Calculated properties

aluminum arsenide [F-43m], arsenic recoil atom, bonded to 4 Al, 144-atom cell at 0 K, kicked along [0.75 0.4 1], 54° from pointing at a bonded neighbour, on a line that passes 1.4 Å from the As atom 3.8 Å ahead by r2SCAN molecular dynamics (remark: not checked against measurements) => excess energy of the relaxed damaged cell over the undamaged cell following a recoil of 17.2 eV 7.93 eV
boron nitride, boron recoil atom, hexagonal BN structure, bonded to 3 N, 192-atom cell at 0 K, at r2SCAN+rVV10's lattice, kicked along [-0.46 -0.54 1 -0.4], 46° from pointing at a bonded neighbour, on a line that passes 1.0 Å from the N atom 1.0 Å ahead, one trajectory after a recoil of 24.8 eV by RPBE on r2SCAN geometries (remark: not checked against measurements) => stored defect energy after relaxation 12.44 eV
tungsten disulfide, tungsten recoil atom, 2H polytype, bonded to 6 S, 150-atom cell at 0 K, at r2SCAN+rVV10's lattice, kicked along [-0.32 1 -0.68 -0.47], 16° from pointing at a bonded neighbour, on a line that passes 0.7 Å from the S atom 2.3 Å ahead, one trajectory after a recoil of 18.8 eV by HSE06 on r2SCAN geometries (remark: not checked against measurements) => stored defect energy after relaxation 10.26 eV
ordered In$_{0.5}$Ga$_{0.5}$As, arsenic recoil atom, CuAu-ordered zinc blende structure, bonded to 2 Ga and 2 In, 144-atom cell at 0 K, kicked about 3° off [-1-1-1], 2° from pointing at a bonded neighbour, on a line that passes 0.1 Å from the In atom 2.6 Å ahead by r2SCAN molecular dynamics (remark: not checked against measurements) => excess energy of the relaxed damaged cell over the undamaged cell following a recoil of 11.9 eV 4.80 eV